First-principles data

MoOBr_ads → MoBr_ads + O_ads on silicon-terminated tetragonal MoSi2(112) by rev-vdW-DF2 -> Mo-O separation at the saddle point for the dissociating bond 2.27 Å, magnitude of the TS imaginary frequency with the slab atoms held fixed 112 cm-1, q_ads(TS), net Bader charge -1.24 e, zero-point vibrational energy correction to the forward reaction barrier -0.02 eV
reaction Mo(acac)3* + H* → Mo(acac)2* + Hacac* on Mo(110), Hacac: acetylacetone (enol), acac: acetylacetonate by rev-vdW-DF2 (remark: the saddle is only one stage's, and another may be higher; a much lower path may exist; DFT didn't follow the whole path) -> Mo-O separation at the saddle point for the dissociating bond 2.43 Å, transition-state O–H distance for the bond being formed 1.30 Å, magnitude of the TS imaginary frequency with the slab atoms held fixed 1286 cm-1, q_ads(TS), net Bader charge -2.39 e, zero-point vibrational energy correction to the forward reaction barrier -0.03 eV